DFT results

Q: What does DFT (r2SCAN) give for thallium(I) borohydride (P4/nmm, no. 129)?
A: The absolute Raman efficiency of the dominant line in the 1800–2800 cm⁻¹ window is 1032.2 10⁻⁹ per cm and steradian.

Task: estimate the DFT (r2SCAN) result for Mg2RuH6 (C2/m, no. 12).
Answer: absolute Raman efficiency of the dominant line in the 1800–2800 cm⁻¹ window 1260.9 10⁻⁹ per cm and steradian

Task: estimate the DFT (r2SCAN) result for Na2PtH6 (Fm-3m, no. 225).
Answer: absolute Raman efficiency of the dominant line in the 1800–2800 cm⁻¹ window 764.9 10⁻⁹ per cm and steradian